DFT results

We ran PET-MAD corrected by r²SCAN, by classical dynamics on CdGe2O5 (P-1) (remark: an upper limit) and found that its log10 of O's tracer diffusion coefficient (or its upper limit) at 1200 K with 2% of its sites empty, in dynamics under a potential corrected by DFT is -7.91 cm²/s and its log ionic conductivity of O (or its upper limit) at 1200 K with 2% of its sites empty is -2.40 log₁₀ of S/cm.